Calculated properties

Calculations on NiPt₂Ba in R3̄m with DFT (PBEsol) yield a ΔE_f of -0.40 eV/atom.

Calculations on ordered Sc₀.₅Al₀.₅N in R3̄m ([11̄00], [112̄0] shear strain component = +6.75%) with PBEsol on HSE06 bands + spin-orbit coupling (remark: doubtful) yield a directionally averaged electron mobility at 300 K of 452.8 cm2/V·s and a μ_h (300 K, directional average) of 309.1 cm2/V·s.

With r²SCAN+D3(BJ), we obtain for VSe₂ in R3̄m (lattice fixed to that of TaSe₂) a calculated energy band gap of 0.00 eV.

With DFT (r2SCAN), we obtain for VTiGe in I4/mmm ([100] axis strained uniaxially by +1%) an atomic volume of 15.0 Å³/atom.